At the r2SCAN level, InBAs2 (I-42d) shows a formation energy of -0.07 eV per atom.

According to r2SCAN, Li2Zr5S8 (C2/m) has a density of 4.35 g/cm³, an energy above competing phases of 36 meV/atom, a cohesive energy of 5.46 eV/atom and a states at Fermi level of 0.41 per eV per atom.

At the PBEsol level, hexagonal ThRhIn (P6̄2m) shows a magnetic moment of 0.00 μB per atom.

At the PBEsol level, cubic Na₂PdZnH₆ (Fm3̄m) shows a calculated band gap of 0.00 eV.